DFT results

r²SCAN gives tetragonal Hf2Au [I4/mmm] a formation energy of -0.47 eV per atom.